Computed values

[HSE06] HZO (space group Pc, #7), nitrogen in an interstitial position (N_i), μ_tot(q = +2) = 1 μB, μ_tot(q = +1) = 0 μB, q = +1 in a metastable atomic configuration: transition level above valence band (+2/+1) = 1.56 eV, transition level below conduction band (+2/+1) = 4.06 eV
[DD-r2SCAN] gallium(III) arsenide, vacancy-hydrogen pair (V_Ga–H_i), most stable geometry for each charge state: transition level above valence band (-1/-2) = 0.48 eV, pressure coefficient of the transition level's height above the valence band (-1/-2) = -8 meV/GPa, pressure coefficient of the transition level's depth below the conduction band (-1/-2) = 121 meV/GPa
[r2SCAN] α-quartz silicon dioxide, carbon-lithium pair (C_O–Li_i), overall spin moment 1 μB when the defect charge is 0, 0 μB when it is -1 (remark: this method missed its lab check): transition level above valence band (0/-1) = 3.52 eV, transition level below conduction band (0/-1) = 3.09 eV
[G0W0@r2SCAN + r2SCAN relaxation energies] α-tellurium dioxide (space group P4_12_12, #92), silver substitutional on tellurium (Ag_Te) (remark: less sure for a partly filled d or f shell; the host's gap may be too narrow; not converged with the cell's size; not checked against measurements): transition level above valence band (-1/-2) = 1.50 eV, transition level above valence band (-2/-3) = 1.98 eV
[HSE06] β-Ga2O3 (space group C2/m), P on O's site, on the O site with 3 Ga neighbours at a mean 1.91 Å, net spin 0 μB at charge +3 and 1 μB at charge +2, in a metastable form at charge +3 (remark: it has rearranged away from the named sites; one charge is never the lowest (negative U)): transition level above valence band (+3/+2) = 2.86 eV, transition level below conduction band (+3/+2) = 1.35 eV
[HSE06] Cd1 Mg3 Te4 (space group P-43m, #215), palladium substitutional on cadmium (Pd_Cd), alloy with ordered site occupancies (remark: spin-orbit coupling matters here, and is left out; less sure for a partly filled d or f shell; the host's gap may be too narrow): transition level above valence band (+1/0) = 0.37 eV, transition level below conduction band (+1/0) = 2.38 eV, transition level above valence band (0/-1) = 1.24 eV, transition level below conduction band (0/-1) = 1.52 eV, transition level above valence band (-1/-2) = 2.43 eV, transition level below conduction band (-1/-2) = 0.33 eV
[r2SCAN] gallium(III) phosphide, platinum substitutional on gallium (Pt_Ga), overall spin moment 0 μB when the defect charge is -1, 1 μB when it is -2 (remark: the spin is unsure; this method missed its lab check): transition level above valence band (-1/-2) = 1.23 eV, transition level below conduction band (-1/-2) = 0.62 eV
[r2SCAN with HSE06 band edges] S3 Se1 Zn4 (space group P-43m, #215), tin substitutional on zinc (Sn_Zn), alloy with ordered site occupancies (remark: a charge may not be stable; the host's gap may be too narrow): transition level above valence band (+2/+1) = 1.33 eV, transition level below conduction band (+2/+1) = 1.70 eV, transition level above valence band (+1/0) = 1.54 eV, transition level below conduction band (+1/0) = 1.49 eV
[DD-RSH-CAM] α-AlF3 (space group R-3c), Mo on Al's site (remark: less sure for a partly filled d or f shell; the host's gap may be too wide): transition level above valence band (-1/-2) = 14.51 eV, transition level below conduction band (-1/-2) = 1.02 eV, transition level above valence band (-2/-3) = 15.21 eV, transition level below conduction band (-2/-3) = 0.32 eV
[DD-RSH-CAM + a hydrogenic model with r2SCAN's band mass] rhombohedral Bi2Se3 (space group R-3m), Na on Bi's site (remark: spin-orbit coupling matters here, and is left out; this method missed its lab check): transition level above valence band (0/-1) = 0.00 eV, transition level below conduction band (0/-1) = 0.75 eV, transition level above valence band (-1/-2) = 0.00 eV, transition level below conduction band (-1/-2) = 0.75 eV
[r2SCAN with HSE06 band edges] luzonite-type Ga3AlAs4, bismuth substituting for aluminum, an ordered alloy (remark: spin-orbit coupling matters here, and is left out): transition level above valence band (+2/+1) = 0.36 eV, transition level below conduction band (+2/+1) = 1.31 eV, transition level above valence band (+1/0) = 0.91 eV, transition level below conduction band (+1/0) = 0.77 eV
[rev-vdW-DF2] substitutional Zn at the B site with an adjacent H adatom in a freestanding h-BN monolayer (remark: such values missed their lab check): transition level above valence band (0/-1) = 3.35 eV, transition level relative to the vacuum level (0/-1) = -2.63 eV, transition level above valence band (-1/-2) = 5.18 eV, transition level relative to the vacuum level (-1/-2) = -0.79 eV
[r2SCAN] 4H-silicon carbide, germanium-vacancy pair (Ge_Si–V_C), most stable geometry for each charge state (remark: not checked against measurements): transition level above valence band (+1/0) = 1.43 eV, pressure coefficient of the transition level's height above the valence band (+1/0) = -4 meV/GPa, pressure coefficient of the transition level's depth below the conduction band (+1/0) = 6 meV/GPa
[r2SCAN+rVV10 with HSE06 band edges] Mg1 Se2 Zn1 (space group P-4m2, #115), antimony substitutional on selenium (Sb_Se), alloy with ordered site occupancies (remark: a charge may not be stable; an unsure finite-size correction; the host's gap may be too narrow; this method missed its lab check): transition level above valence band (+3/+2) = 0.24 eV, transition level below conduction band (+3/+2) = 2.70 eV
[HSE06] Si2N2O (space group Cmc21), F on O's site next to P on Si's site, in its lowest form at each charge (remark: not checked against measurements): transition level above valence band (0/-2) = 5.24 eV, pressure coefficient of the transition level's height above the valence band (0/-2) = 33 meV/GPa, pressure coefficient of the transition level's depth below the conduction band (0/-2) = 25 meV/GPa
[DD-RSH-CAM] Al8 As7 Sb1 (space group F-43m, #216), fluorine substitutional on antimony (F_Sb), alloy with ordered site occupancies: transition level above valence band (+2/0) = 0.66 eV, transition level below conduction band (+2/0) = 1.12 eV